Compound  Space group  Case  Functional  Remark  Ionization energy [eV]
InScO3  C2/m  (100) surface, 11.5 Å film  HSE06 hybrid DFT  -  7.2
Bi2InSbTe6  Pm  nanosheet, 1 layer  PBE+D3(BJ)  doubtful  5.1